Calculations on Fe4Pd3Pt2 (Imm2, No. 44) with r²SCAN yield a theoretical density of 12.28 g/cm^3.
Calculations on a neutral Se vacancy (site 3 of 6) in BiSbSe3 (Pmn21) (40-atom cell, from the pure elements) with rVV10 yield a defect formation energy of 1.53 eV.
With SOGGA, we obtain for the (11-20) surface of Sn2Si7C (R3m, No. 160) (3.8 Å thick film) (remark: doubtful: it includes the strain energy of another functional's geometry) a surface energy per unit area of 1.04 J m⁻².
With LDA, we obtain for ThAu2Si2 (I4/mmm) a ΔEf of -0.63 eV atom⁻¹.